triclinic C30H30N6O4 in P-1 was studied in r2SCAN+rVV10 shifted to the HSE06 gap, where its refractive index (589 nm, 15° from c) equals 0.30, its RI at 589 nm (vibration direction 18° from a) equals 1.25 and its refractive index at 589 nm in a direction 35° from the b axis equals 2.07.

Within HSE, Tl3Sc3PaSe8 in R-3m is found to have a calculated smallest direct band-gap energy Eg,dir of 1.58 eV.

Within r²SCAN, orthorhombic H4KNaRb2 in Cmcm is found to have a Bader volume averaged over Rb sites of 30.9 Å^3, a Bader volume averaged over K sites of 27.3 Å^3, a Bader volume averaged over Na sites of 11.5 Å^3 and a Bader volume averaged over H sites of 23.3 Å^3.

orthorhombic BPdPt2 in Cmcm was studied in r²SCAN, where its CIELAB lightness L* equals 81, its CIELAB red-green coordinate a* equals 2, its b* coordinate in CIELAB colour space equals 6 and its C* (CIELAB color) equals 6.